According to r2SCAN+rVV10, an O dangling bond (backed by three Hf) near the interface of amorphous HfO₂ on monolayer WS₂ (1.8 Å into the amorphous HfO2 from interface 1, total charge 0, reaction: O-H + H′2 → O-H′ + HH′) (remark: one path at one site in one model; an end point may not be fully relaxed; the path dips below its end; not checked against measurements) has an energy of the final state relative to the neutral passivated site alone and H2 in the gas of -0.04 eV.

At the HISS level, an As dangling bond (back-bonded to two Ga) near the Al₂O₃/As-terminated GaAs(001) interface (0.7 Å into the GaAs from interface 1, the upper As-terminated (001) face of GaAs against Al2O3, total charge 0, reaction: As-H + H′2 → As-H′ + HH′) (remark: one path at one site in one model; an end point may not be fully relaxed; not checked against measurements) shows an energy of the final state relative to the neutral passivated site alone and H2 in the gas of 0.29 eV.